When a (110) film of Sc4PdIn3 (about 9 Å thick (on the ordered crystal's own axes), with Al for the outermost In) is calculated with DFT (PBEsol), the average nearest-neighbor distance ⟨dNN⟩ is 2.887 Å, the thickness t measured between outermost atomic centres is 7.020 Å and the nearest-neighbor distance between a substituted site and the rest of the film is 2.965 Å. When a substitutional Ge impurity at the S site (site 2 of 2) in S3Sc2 (space group Fddd, No. 70) (sublattice concentration 1/24) is calculated with r2SCAN meta-GGA, the calculated widest DOS gap near the Fermi level EF is 0.437 eV and the calculated gap between the highest occupied and lowest unoccupied levels is 0.437 eV. Experiment gives undoped S3Sc2 (Fddd) a band gap of 2.8 eV. We ran rev-vdW-DF2 on the neutral Te vacancy (next to 3 Sb) in Sb2Sn2Te5 (space group P-3m1, No. 164) (36-atom simulation cell) and found that its calculated gap between the highest occupied and lowest unoccupied levels is 0.127 eV. When a substitutional Au impurity at the Pt site in NiPt2Zn (space group I4/mmm, No. 139) (sublattice concentration 1/16) is calculated with r2SCAN meta-GGA, the a-axis length is 3.937 Å, the cell parameter along the c axis is 7.100 Å, the avg. dopant–NN distance (12 neighbors) is 2.718 Å and the ΔV_atom/V_atom is 0.627 %. We ran r2SCAN-L on Ca4PtBiO (space group I4mm) and found that its N(E) within ~0.4 eV of EF is 0.327 states/eV per atom. We ran HSE06 hybrid DFT on the (11-20) surface plane of NiO6RuSr (space group P312, No. 149) (10.0 Å thick layer) and found that its ionization potential (IP) is 7.04 eV. When CrMoNbTa (space group F-43m, No. 216) is calculated with MS-PBEl, the N(E) within ~0.4 eV of EF is 0.904 states/eV per atom. We ran BEEF-vdW on the neutral Ta vacancy in IrRhTaZn (space group I-4m2, No. 119) (32-atom host supercell, chemical potentials taken from the elemental phases) (remark: doubtful: it includes the strain energy of another functional's geometry) and found that its formation energy E_f is 3.09 eV.